Calculated properties

compound  space group  method  second-order elastic constant C24 [GPa]  second-order elastic constant C25 [GPa]  second-order elastic constant C26 [GPa]  second-order elastic constant C34 [GPa]  second-order elastic constant C35 [GPa]  second-order elastic constant C36 [GPa]
In2SiSe3  P-1  r²SCAN+rVV10  -3.1  3.7  -3.8  1.3  0.7  1.9